Calculated properties

G0W0@ωB97X-D3(BJ)//ωB97X-D3(BJ) predicts that gaseous AlF2I (name: difluoroiodoaluminium) has an IE of occupied level 1, numbered from the top with degenerate levels merged of 10.9 eV.